Formula & Space group & Functional & Result \\
\hline
P$_2$Pd$_2$SrY & P$\bar{3}$m1 & r2SCAN & volume 20.4 Å³/atom \\
Y4GaAsSe2 & P2/m & r2SCAN & reflectance (450 nm) 31 %; reflectance (550 nm) 31 %; reflectance (633 nm) 34 %; reflectance (650 nm) 34 % \\
AuScSrTe$_3$ & Cmcm & r²SCAN+rVV10 & calculated least direct gap 0.62 eV; calculated band gap with spin-orbit coupling 0.35 eV \\
OPb$_2$Ti$_6$ & P$\bar{3}$m1 & r2SCAN & calculated band gap 0.00 eV \\
Al$_2$Fe$_3$V & Cmmm & r2SCAN & mean Bader charge (V) 0.92 e; mean Bader charge (Fe) -1.40 e; mean Bader charge (Al) 1.63 e \\
CaLaFeVO6 & Pc & r²SCAN+U & bulk over shear modulus 2.08; longitudinal sound speed 7.39 km/s; transverse sound speed 4.00 km/s; mean sound speed 4.46 km/s; Debye temperature 588 K; minimum lattice thermal conductivity 1.7 W/(m K) \\
OSnSrTe & Pnma & r²SCAN+rVV10 & mean Bader charge (Sr) 1.55 e; mean Bader charge (Sn) 0.85 e; mean Bader charge (O) -1.40 e; mean Bader charge (Te) -1.01 e \\
SrScGe & P4/nmm & r2SCAN & magnetisation 0.14 T; spin polarisation at Fermi level 98 % \\